Simulation summary

formula	space group	system	functional	remark	result
AuCu3	-	(111) slab, about 11 Å thick, with Ag for the outermost Cu	r²SCAN	doubtful	DOS near EF (about ±0.2 eV) 0.344 states/eV per atom
AgCd	P-6m2, #187	(11-20) face, 10.5 Å film	PBE	doubtful	DOS near EF (about ±0.2 eV) 0.340 states/eV per atom
dhcp Al	P63/mmc, #194	(0001) face, 4.7 Å film	PBE	doubtful	DOS near EF (about ±0.2 eV) 0.474 states/eV per atom
Nb	-	(110) face, 18.5 Å film	WC	-	DOS near EF (about ±0.2 eV) 1.346 states/eV per atom
TiNbRu4Al2	R-3m	(10-10) surface, 3.7 Å film	r²SCAN	-	DOS near EF (about ±0.2 eV) 0.808 states/eV per atom
NiAs-type VP	P63/mmc, #194	-	rVV10	-	DOS near EF (about ±0.2 eV) 0.618 states/eV per atom; mean carrier speed at the Fermi energy 2.440 10⁵ m/s
RuCo5	C2/m, #12	(100) face, 18.3 Å film	r²SCAN	-	DOS near EF (about ±0.2 eV) 0.776 states/eV per atom; electron spin polarization in an energy window around EF -39.69 %; largest atomic spin magnetic moment 1.968 μB
HfTaC2	P4/mmm, #123	(110) face, 9.0 Å film	PBEsol	-	DOS near EF (about ±0.2 eV) 0.218 states/eV per atom
delta-TiH2	-	(110) face, 6.2 Å film	r²SCAN	-	DOS near EF (about ±0.2 eV) 0.580 states/eV per atom
Co2ZrSi2	I4/mmm, #139	-	revPBE	-	DOS near EF (about ±0.2 eV) 0.501 states/eV per atom
ordered PdGe0.5Si0.5	Pmn21, #31	(100) face, 5.2 Å film	PBEsol	doubtful	DOS near EF (about ±0.2 eV) 0.364 states/eV per atom
Ni3Fe	I4/mmm, #139	(100) face, 7.0 Å film	r²SCAN	-	DOS near EF (about ±0.2 eV) 0.852 states/eV per atom; electron spin polarization in an energy window around EF -66.51 %; largest atomic spin magnetic moment 3.218 μB
RuIr	P-6m2, #187	(11-20) face, 9.5 Å film	revPBE	-	DOS near EF (about ±0.2 eV) 1.374 states/eV per atom
rock-salt YBi	Fm-3m, #225	(110) face, 13.2 Å film	WC	-	DOS near EF (about ±0.2 eV) 0.268 states/eV per atom
ordered W0.5Mo0.5	Cmmm, #65	(010) face, 4.4 Å film	rev-vdW-DF2	-	DOS near EF (about ±0.2 eV) 1.072 states/eV per atom
Ba2TiNbS6	P-3m1, #164	-	LDA	-	DOS near EF (about ±0.2 eV) 0.111 states/eV per atom; VRH shear modulus G 15.57 GPa; modulus of elasticity (Hill average) 43.04 GPa; C11 103.2 GPa; C12 40.69 GPa; C13 26.50 GPa